Relaxed structures from a DFT study of one Hf atom on free-standing monolayer 1H-NbS2 with two S vacancies, one in each face and as close as they can be

They can include metastable forms and reference structures, such as a clean host or a free molecule. Learned potentials proposed many of the starting structures, and made any amorphous part.

A slab (HfNb16S30, net moment 2 μB), relaxed in rev-vdW-DF2:
47
Lattice="13.3287 0 0 -6.6643 11.543 0 0 0 17" pbc="T T F"
S 3.304 0.024 6.644
S 1.69 2.819 6.64
S -1.64 2.867 6.626
S -4.995 8.663 6.628
S 6.682 0.002 6.65
S 5.007 2.884 6.656
S 8.355 2.892 6.688
S 0.026 5.772 6.693
S 3.365 5.761 6.656
S 6.688 5.771 6.697
S 9.99 5.751 6.685
S -1.636 8.654 6.684
S 1.715 8.667 6.69
S 5.042 8.684 6.679
S 3.381 11.541 6.674
Nb 11.747 0.933 8.117
Nb 6.703 9.689 8.13
Nb 1.642 0.927 8.166
Nb 5.044 0.977 8.218
Nb 8.307 0.968 8.217
Nb 0.037 3.786 8.21
Nb 6.646 3.815 8.246
Nb 10.046 3.818 8.241
Nb 3.358 3.855 8.225
Nb -1.677 6.715 8.244
Nb 1.73 6.725 8.238
Nb 4.999 6.704 8.227
Nb 8.355 6.757 8.244
Nb -3.354 9.643 8.207
Nb 0.035 9.644 8.232
Nb 3.372 9.62 8.266
S 3.263 0.016 9.751
S 6.669 0.012 9.805
S -1.558 2.755 9.787
S 1.66 2.783 9.761
S 4.986 2.866 9.806
S 8.362 2.884 9.79
S 0.029 5.745 9.774
S 3.361 5.742 9.814
S 6.691 5.778 9.788
S 10.001 5.752 9.815
S -1.655 8.673 9.776
S 1.707 8.666 9.81
S -5.038 8.783 9.789
S 10.032 0.06 9.852
S 5.083 8.651 9.869
Hf 5.627 10.951 10.374

A slab (HfNb16S30, net moment 2 μB), relaxed in rev-vdW-DF2:
47
Lattice="13.3287 0 0 -6.6643 11.543 0 0 0 17" pbc="T T F"
S 9.988 5.747 6.65
S 5.053 8.662 6.64
S 8.28 8.661 6.645
S -3.354 11.529 6.628
S 3.346 11.52 6.625
S 6.664 0.006 6.685
S 1.648 2.824 6.679
S 11.673 2.836 6.675
S 4.994 2.857 6.698
S 8.322 2.851 6.686
S 0 5.715 6.691
S 3.342 5.739 6.658
S 6.653 5.756 6.656
S -1.666 8.623 6.684
S 1.663 8.625 6.694
Nb 1.608 0.883 8.132
Nb 11.712 0.894 8.117
Nb 4.974 0.919 8.242
Nb 8.366 0.925 8.24
Nb 3.34 3.851 8.229
Nb 6.672 3.871 8.245
Nb 9.96 3.856 8.216
Nb -1.684 6.681 8.233
Nb 1.689 6.673 8.239
Nb 4.989 6.701 8.225
Nb 8.324 6.675 8.219
Nb -3.379 9.618 8.208
Nb -0.007 9.628 8.244
Nb 3.39 9.609 8.21
Nb 6.667 9.65 8.167
Nb 0.005 3.804 8.267
S 8.332 2.849 9.791
S 4.991 2.851 9.786
S -0.003 5.723 9.812
S 3.357 5.752 9.814
S 6.658 5.782 9.806
S 9.973 5.752 9.806
S -1.69 8.63 9.777
S 1.687 8.637 9.774
S 5.069 8.706 9.763
S 8.266 8.699 9.751
S -3.476 11.506 9.79
S 0.004 11.54 9.814
S 3.483 11.506 9.788
S 1.697 2.805 9.871
S 11.611 2.817 9.85
Hf -0.026 1.186 10.375

A slab (HfNb16S30, net moment 2 μB), relaxed in rev-vdW-DF2:
47
Lattice="13.3287 0 0 -6.6643 11.543 0 0 0 17" pbc="T T F"
S 4.507 8.359 6.551
S 6.528 5.553 6.705
S -3.096 5.656 6.894
S 3.194 5.63 7.015
S 4.996 2.803 7.107
S 8.424 2.752 7.069
S 1.471 8.637 7.078
S 3.858 11.458 7.145
S 1.645 2.817 7.23
S 0.001 5.671 7.152
S -1.758 8.703 7.194
S 0.013 11.53 7.157
S 3.273 0.065 7.262
S -1.538 2.731 7.291
S -5.049 8.783 7.412
Hf 6.011 9.795 7.664
Nb 8.26 6.395 8.043
Nb 4.951 6.656 8.347
Nb 6.723 3.812 8.553
Nb 10.008 3.821 8.629
Nb 3.134 9.544 8.56
Nb 8.44 0.884 8.667
Nb 3.413 3.853 8.687
Nb -1.651 6.72 8.651
Nb 1.641 6.691 8.661
Nb -0.03 9.641 8.748
Nb 5.046 0.98 8.755
Nb 0.029 3.823 8.827
Nb 1.811 1.169 8.948
Nb -3.27 9.759 8.867
Nb 11.72 1 9.037
Nb 7.398 8.33 9.718
S 6.94 11.032 9.708
S 5.036 8.667 9.795
S 6.739 5.932 9.985
S 9.835 5.907 10.019
S 3.457 5.855 10.126
S 8.348 2.865 10.158
S 5.123 2.966 10.229
S 1.645 8.619 10.247
S 6.748 0.036 10.265
S -0.015 5.819 10.284
S -1.722 8.61 10.311
S 3.337 11.437 10.316
S 3.449 0.053 10.449
S -1.71 2.968 10.402
S 1.788 3.012 10.436

A slab (HfNb16S30, net moment 2 μB), relaxed in rev-vdW-DF2:
47
Lattice="13.3287 0 0 -6.6643 11.543 0 0 0 17" pbc="T T F"
S 6.352 5.58 6.144
S 4.778 8.636 6.238
S -3.067 5.685 6.338
S 8.352 2.799 6.512
S 3.172 5.728 6.498
S 10.286 0.017 6.632
S 4.831 2.772 6.56
S 1.58 8.734 6.629
S -0.059 11.54 6.64
S -1.635 2.842 6.679
S 1.546 2.816 6.716
S 0.002 5.802 6.652
S -1.805 8.78 6.805
S -3.676 11.491 6.864
S -4.965 8.643 7.11
Nb 8.232 6.233 7.359
Hf 6.353 10.023 7.399
Nb 4.873 6.736 7.874
Nb 6.599 3.746 7.973
Nb 9.929 3.867 8.111
Nb 3.305 9.621 8.138
Nb 4.936 0.946 8.216
Nb 8.326 0.952 8.159
Nb 3.298 3.898 8.164
Nb -1.658 6.767 8.185
Nb 1.685 6.798 8.177
Nb -0.051 3.917 8.275
Nb -0.006 9.701 8.261
Nb 1.53 1.148 8.416
Nb 11.621 1.134 8.372
Nb -3.338 9.716 8.642
S 6.634 5.796 9.371
Nb 7.591 8.029 9.411
S 5.33 8.884 9.417
S 9.718 6.004 9.455
S 8.252 2.914 9.632
S 5.005 2.95 9.673
S 3.438 5.877 9.654
S 10.006 0.017 9.781
S 6.668 0.094 9.768
S 11.535 3.034 9.848
S -0.014 5.872 9.774
S 1.711 8.713 9.763
S 3.27 0.275 9.935
S 1.652 3.034 9.872
S -1.549 8.629 9.891
S -4.417 9.165 10.856

A slab (HfNb16S30, net moment 2 μB), relaxed in rev-vdW-DF2:
47
Lattice="13.3287 0 0 -6.6643 11.543 0 0 0 17" pbc="T T F"
Hf -0.02 1.162 6.621
S -1.607 3.091 6.703
S 4.972 8.301 6.68
S -5.011 8.681 6.795
S 4.828 11.075 6.76
S 3.313 5.65 6.93
S 9.957 5.792 6.936
S -1.668 8.712 6.95
S 1.603 8.68 6.885
S 1.708 2.855 6.997
S 6.714 5.632 6.959
S -0.022 5.785 6.951
S 3.213 0.054 7.083
S 5.068 2.819 7.084
S 8.78 2.344 7.208
S 6.746 0.076 7.267
Nb 6.523 9.57 8.109
Nb 3.395 9.571 8.251
Nb 10.996 1.359 8.404
Nb 4.987 6.669 8.442
Nb -0.05 3.872 8.52
Nb 1.689 6.716 8.461
Nb -1.697 6.784 8.5
Nb 8.298 6.772 8.469
Nb -3.386 9.603 8.501
Nb 3.319 3.805 8.589
Nb 6.703 3.824 8.62
Nb 9.983 4.022 8.582
Nb -0.038 9.608 8.589
Nb 4.918 0.977 8.702
Nb 1.746 1.061 8.834
Nb 8.121 1.075 9.182
S 5.025 8.71 9.835
S 8.111 8.828 9.896
S -0.004 5.819 10.04
S 1.742 8.668 9.978
S 3.352 11.395 10.006
S 11.628 2.94 10.096
S 3.325 5.789 10.065
S 6.647 5.819 10.063
S -3.387 5.917 10.113
S -1.74 8.657 10.099
S 4.994 2.935 10.185
S 1.61 2.979 10.225
S -3.395 11.464 10.258
S 8.326 3.106 10.365
S -0.199 11.411 10.379

A slab (HfNb16S30, net moment 2 μB), relaxed in rev-vdW-DF2:
47
Lattice="13.3287 0 0 -6.6643 11.543 0 0 0 17" pbc="T T F"
S -1.083 2.65 6.336
Hf 0.536 0.717 6.715
S 4.966 8.27 6.822
S -0.102 5.796 7.012
S 8.315 8.634 6.978
S 1.586 8.665 6.955
S 3.128 0.056 7.136
S 1.777 2.853 7.126
S 3.308 5.645 7.056
S 6.727 5.641 7.139
S -1.719 8.688 7.056
S 5.086 11.081 7.117
S 5.063 2.864 7.196
S 6.742 0.106 7.285
S 9.932 5.642 7.3
S 8.757 2.706 7.368
Nb 10.943 1.715 8.147
Nb 3.405 9.448 8.35
Nb 6.531 9.438 8.36
Nb -0.074 3.834 8.464
Nb 1.628 6.696 8.545
Nb 4.972 6.648 8.602
Nb -3.377 9.6 8.645
Nb -0.047 9.621 8.643
Nb 3.322 3.817 8.723
Nb -1.735 6.807 8.653
Nb 8.239 6.775 8.717
Nb 4.895 0.982 8.761
Nb 6.688 3.82 8.786
Nb 8.096 1.1 9.124
Nb 1.9 1.176 9.083
Nb 9.746 4.067 9.21
S 3.42 11.54 9.698
S 4.943 8.654 10.046
S 11.65 2.9 10.103
S -0.054 5.771 10.1
S 1.717 8.678 10.055
S 8.135 8.827 10.119
S 3.261 5.796 10.191
S -1.708 8.689 10.221
S 4.941 2.893 10.313
S 1.479 3.094 10.347
S 6.593 5.808 10.27
S -3.346 11.412 10.414
S -0.176 11.444 10.408
S -3.385 6.075 10.454
S 8.105 2.984 10.664

A slab (HfNb16S30, net moment 2 μB), relaxed in rev-vdW-DF2:
47
Lattice="13.3287 0 0 -6.6643 11.543 0 0 0 17" pbc="T T F"
Hf 0.29 1.048 6.571
S 4.945 8.296 6.654
S 8.326 8.558 6.771
S 1.57 8.678 6.848
S 6.657 5.648 6.92
S -1.717 8.646 6.913
S 4.991 11.103 6.899
S 2.842 0.064 7.034
S 6.556 0.076 7.018
S 4.908 2.873 7.048
S 3.285 5.692 6.962
S 10.003 5.658 6.956
S -0.018 5.753 7.031
S -1.542 2.8 7.098
S 8.376 2.782 7.052
S 1.667 2.99 7.104
Nb 6.567 9.489 8.085
Nb 3.403 9.492 8.209
Nb 4.962 6.684 8.448
Nb 8.316 6.665 8.438
Nb -3.387 9.601 8.437
Nb -1.731 6.731 8.527
Nb 1.703 6.774 8.514
Nb -0.084 9.661 8.489
Nb 4.807 0.973 8.592
Nb 6.635 3.829 8.558
Nb 9.987 3.817 8.624
Nb 8.088 1.031 8.714
Nb 3.302 3.886 8.66
Nb -0.001 3.962 8.713
Nb 12.1 1.127 8.868
Nb 1.691 1.246 9.007
S 10.022 0.04 9.625
S 5.029 8.738 9.837
S 8.153 8.741 9.854
S 1.722 8.791 9.941
S 6.643 5.788 10.044
S -1.745 8.687 10.044
S 9.919 5.809 10.095
S -0.017 5.939 10.137
S 3.342 5.88 10.126
S 6.484 0.009 10.169
S 4.978 2.88 10.151
S 8.274 2.924 10.213
S -3.444 11.409 10.225
S -1.691 3.002 10.293
S 1.671 3.122 10.429

A slab (HfNb16S30, net moment 2 μB), relaxed in rev-vdW-DF2:
47
Lattice="13.3287 0 0 -6.6643 11.543 0 0 0 17" pbc="T T F"
S 1.55 8.56 6.137
S 3.277 11.516 6.078
S 1.597 2.773 6.247
S 11.595 2.825 6.216
S 8.214 2.868 6.223
S -3.399 11.451 6.246
S -0.095 11.53 6.218
S 4.937 2.837 6.275
S -0.07 5.676 6.272
S 3.316 5.715 6.256
S 6.608 5.831 6.299
S 9.879 5.776 6.291
S -1.748 8.601 6.259
S 8.157 8.819 6.627
Nb 11.581 0.907 7.635
Nb 8.271 0.887 7.731
Nb 3.047 9.64 7.662
Nb 1.661 0.86 7.786
Nb 4.884 0.881 7.808
Nb -0.011 3.759 7.827
Nb 3.283 3.774 7.824
Nb 9.899 3.797 7.764
Nb 6.587 3.854 7.821
Nb -1.719 6.676 7.825
Nb 1.637 6.662 7.789
S 5.276 8.973 7.81
Nb -0.075 9.599 7.774
Nb 4.925 6.564 7.868
Nb 8.283 6.742 7.941
Nb -3.275 9.591 7.931
Nb 7.25 9.916 8.799
S 8.25 2.804 9.321
S 11.525 2.799 9.349
S 1.652 8.621 9.33
S -0.027 11.512 9.34
S 3.351 11.477 9.267
S 4.951 2.82 9.369
S 9.983 5.638 9.394
S -0.04 5.684 9.367
S 3.276 5.722 9.407
S -1.582 8.594 9.417
S 1.662 2.804 9.468
S 6.6 5.742 9.456
S -3.421 11.49 9.496
S -4.631 8.367 9.769
Hf -0.103 1.223 10.093
S 6.317 10.555 10.922

A slab (HfNb16S30, net moment 2 μB), relaxed in rev-vdW-DF2:
47
Lattice="13.3287 0 0 -6.6643 11.543 0 0 0 17" pbc="T T F"
S 3.219 0.161 5.9
S -1.529 8.508 5.947
S 1.577 2.967 6.141
S 6.622 0.015 6.193
S 11.538 2.898 6.214
S -0.023 5.714 6.24
S 1.719 8.603 6.213
S 3.341 11.441 6.196
S 4.955 2.874 6.266
S 8.224 2.867 6.271
S 3.345 5.754 6.323
S 9.79 5.826 6.366
S 6.593 5.841 6.475
S 8.105 8.752 6.872
Nb -3.102 9.731 7.173
Nb 11.624 0.982 7.63
Nb 1.565 1.081 7.55
Nb 4.882 0.893 7.741
Nb -1.702 6.659 7.747
Nb -0.03 9.614 7.698
Nb 8.289 0.898 7.788
Nb -0.083 3.825 7.813
Nb 3.267 3.764 7.825
Nb 9.866 3.826 7.822
Nb 1.641 6.702 7.838
Nb 6.587 3.794 7.888
Nb 3.165 9.577 7.877
Nb 4.858 6.591 8.016
Nb 8.196 6.645 8.197
S 5.389 8.921 8.327
S -1.84 8.682 9.098
S -3.692 11.245 9.123
Nb 7.66 9.685 9.155
S -0.099 11.486 9.304
S 3.436 11.523 9.343
S 4.892 2.728 9.385
S 1.632 2.789 9.399
S 8.257 2.77 9.395
S 11.522 2.859 9.38
S -0.074 5.737 9.366
S 1.565 8.663 9.398
S -3.273 5.684 9.461
S 3.219 5.659 9.481
S 6.493 5.595 9.586
Hf -0.133 1.215 10.022
S 8.349 7.958 10.394
S 6.554 10.652 11.1

A slab (HfNb16S30, net moment 2 μB), relaxed in rev-vdW-DF2:
47
Lattice="13.3287 0 0 -6.6643 11.543 0 0 0 17" pbc="T T F"
S 3.161 0.103 5.935
S 11.525 3.058 5.946
S 3.382 11.31 6.011
S 0.026 11.499 6.03
S 1.554 2.818 6.089
S 4.955 2.929 6.066
S 8.25 2.885 6.128
S -1.702 8.566 6.072
S 1.582 8.564 6.135
S -0.127 5.796 6.202
S 3.248 5.752 6.199
S 9.704 5.962 6.421
S 6.618 6.034 6.451
Nb 11.506 1.16 7.327
Nb -3.277 9.737 7.402
Nb 5.009 0.933 7.519
Nb 1.528 0.931 7.606
Nb 8.345 0.888 7.621
Nb -0.08 9.644 7.65
Nb -0.075 3.813 7.657
Nb 3.254 3.771 7.682
Nb 6.564 3.81 7.699
Nb 9.888 3.825 7.71
Nb -1.776 6.73 7.829
Nb 1.548 6.683 7.78
S 7.646 9.389 7.794
Nb 3.034 9.533 7.765
Nb 4.781 6.453 7.934
Nb 8.229 6.708 8.307
S 3.301 0.055 9.096
S 6.62 0.02 9.173
S 1.549 2.716 9.201
S 4.928 2.755 9.19
S 8.26 2.777 9.216
S 11.622 2.76 9.151
S 4.768 8.503 9.168
S 3.516 11.537 9.208
S -0.099 5.689 9.316
S 1.464 8.677 9.34
S -1.937 8.771 9.283
Hf 5.919 10.615 9.264
S 3.131 5.545 9.409
S 10.043 5.564 9.447
S 6.459 5.519 9.52
Nb -4.408 9.39 9.92
S 8.307 7.432 10.813
S -5.938 10.901 11.065

A slab (HfNb16S30, net moment 2 μB), relaxed in rev-vdW-DF2:
47
Lattice="13.3287 0 0 -6.6643 11.543 0 0 0 17" pbc="T T F"
S 9.917 0.133 6.016
S 1.429 8.476 6.149
S 11.499 3.113 6.228
S -1.685 8.497 6.244
S 6.624 0.006 6.283
S 3.055 0.222 6.329
S 4.923 2.906 6.414
S 8.205 2.925 6.416
S 3.238 5.648 6.443
S -0.163 5.72 6.442
S 1.476 2.763 6.493
S 6.651 5.83 6.69
S 9.695 5.953 6.669
S 4.924 8.526 7.054
Nb 2.969 9.742 7.407
Nb 11.573 1.192 7.577
S 7.956 9.013 7.591
Nb -3.086 9.807 7.55
Nb 5.017 0.94 7.872
Nb 8.335 0.901 7.858
Nb 1.526 6.67 7.939
Nb -0.053 9.649 7.851
Nb 3.207 3.738 8.031
Nb -0.105 3.811 8.01
Nb 9.856 3.846 7.985
Nb 6.556 3.774 8.052
Nb 4.812 6.381 8.142
Nb -1.777 6.706 8.065
Nb 1.491 0.917 8.15
Nb 8.209 6.636 8.572
Hf 5.95 10.17 8.645
S 3.664 11.313 9.228
S 1.715 8.697 9.318
S 11.553 2.723 9.433
S 0.028 11.509 9.437
S 3.386 0.017 9.482
S 8.294 2.739 9.522
S -1.878 8.751 9.49
S 4.911 2.747 9.552
S 1.537 2.814 9.619
S 3.104 5.667 9.642
S -0.086 5.757 9.576
S 10.06 5.575 9.726
S 6.384 5.543 9.823
Nb -4.479 9.397 9.868
S -6.114 11.134 10.448
S 8.228 7.535 10.984

A slab (HfNb16S30, net moment 2 μB), relaxed in rev-vdW-DF2:
47
Lattice="13.3287 0 0 -6.6643 11.543 0 0 0 17" pbc="T T F"
S -3.084 5.632 6.62
S 6.393 5.674 6.586
S 3.069 11.322 6.632
S -1.528 2.816 6.708
S 8.279 2.861 6.746
S 4.931 2.84 6.892
S 0.032 5.69 6.909
S 3.248 5.745 6.871
S 1.564 8.582 6.924
S -0.109 11.473 6.88
S 1.649 2.635 7.113
S -1.793 8.693 7.073
S -3.451 11.484 7.18
S -4.903 8.604 7.353
Nb 8.298 6.299 7.799
S 5.648 9.879 7.804
Nb 11.41 0.827 7.947
Nb 8.296 0.946 8.309
Nb 10.015 3.695 8.258
Nb 6.629 3.852 8.353
Nb -1.652 6.647 8.436
Nb 4.83 6.743 8.398
Nb 3.189 9.502 8.447
Nb 5.029 0.976 8.523
Nb 0.023 3.799 8.495
Nb 3.363 3.841 8.503
Nb 1.649 6.685 8.501
Nb -0.044 9.625 8.527
Nb 1.862 0.941 8.919
Nb -3.291 9.712 8.887
Nb 7.083 8.431 9.331
S 11.741 2.509 9.826
S 9.893 5.686 9.754
S 6.789 6.024 9.811
S 8.358 2.887 9.862
S 3.255 11.539 9.893
S 6.757 0.033 10.024
S 5.09 2.994 10.029
S 3.384 5.764 10.036
S -0.043 5.697 10.055
S 1.619 8.633 10.07
S 1.695 2.936 10.205
S -1.662 8.525 10.175
Hf 5.606 10.912 10.173
S 4.781 8.557 10.34
S 3.736 0.212 10.364
S -5.301 10.384 10.414
